Simulation summary

Rb2NbCl6 (Fm-3m, No. 225) | PBEsol+DMFT | highest long-lived on-site d-electron moment in the paramagnetic (PM) phase: 0.914 μ_B | maximum instantaneous local moment of a d shell: 1.593 μ_B
Fe6Sn (C2/m, No. 12) | PBEsol+DMFT | highest long-lived on-site d-electron moment in the paramagnetic (PM) phase: 2.320 μ_B | maximum instantaneous local moment of a d shell: 2.616 μ_B
ZrNbMn4 (F-43m, No. 216), neutral niobium-site vacancy, supercell size: 24 atoms | PBEsol+DMFT | highest long-lived on-site d-electron moment in the paramagnetic (PM) phase: 1.359 μ_B | maximum instantaneous local moment of a d shell: 2.456 μ_B
MAX-phase niobium gallium carbide | PBEsol+DMFT | highest long-lived on-site d-electron moment in the paramagnetic (PM) phase: 0.059 μ_B | maximum instantaneous local moment of a d shell: 1.695 μ_B
rock salt chromium nitride(001), 18.2-Å-thick slab | PBEsol+DMFT (remark: not the ground state) | highest long-lived on-site d-electron moment in the paramagnetic (PM) phase: 2.822 μ_B | maximum instantaneous local moment of a d shell: 3.049 μ_B
PtNiPb2O6 (R3, No. 146), lead-site iron (site 2 of 2), substituted fraction x = 1/6 | PBEsol+DMFT (remark: not the ground state) | highest long-lived on-site d-electron moment in the paramagnetic (PM) phase: 4.767 μ_B | maximum instantaneous local moment of a d shell: 4.790 μ_B
Mn2Au3Al (P4mm, No. 99), gold-site cadmium (next to 4 Al, 1 Au and 5 Mn), substituted fraction x = 1/12 | PBEsol+DMFT | highest long-lived on-site d-electron moment in the paramagnetic (PM) phase: 3.840 μ_B | maximum instantaneous local moment of a d shell: 3.924 μ_B
Ti2Mn2Rh2GaAl (P-4m2, No. 115), neutral antisite aluminum on the gallium sublattice, supercell size: 32 atoms | PBEsol+DMFT | highest long-lived on-site d-electron moment in the paramagnetic (PM) phase: 1.552 μ_B | maximum instantaneous local moment of a d shell: 2.358 μ_B
W4Mo (I4/m) | PBEsol+DMFT | highest long-lived on-site d-electron moment in the paramagnetic (PM) phase: 0.069 μ_B | maximum instantaneous local moment of a d shell: 1.714 μ_B | quasiparticle mass enhancement 1/Z: 1.020
KRhSe2 (C2/m) | PBEsol+DMFT | highest long-lived on-site d-electron moment in the paramagnetic (PM) phase: 0.033 μ_B | maximum instantaneous local moment of a d shell: 1.165 μ_B
Ti2IrPtCu2Al2 (P-4m2, No. 115), neutral copper-site vacancy (site 1 of 2), supercell size: 32 atoms | PBEsol+DMFT | highest long-lived on-site d-electron moment in the paramagnetic (PM) phase: 0.160 μ_B | maximum instantaneous local moment of a d shell: 1.589 μ_B
BaSr2CrF8 (P-1, No. 2) | PBEsol+DMFT | highest long-lived on-site d-electron moment in the paramagnetic (PM) phase: 3.932 μ_B | maximum instantaneous local moment of a d shell: 3.959 μ_B